Computed values

TiMo2AlC2 in P63/mmc; DFT-PBEsol; density 6.78 g/cm³; energy above competing phases -18 meV/atom; states at Fermi level 0.48 per eV per atom